Computed values

Task: estimate the PBEsol result for Pt3SiGe (Cmcm).
Answer: mean bond length at the Si site for 7-fold coordination 2.491 Å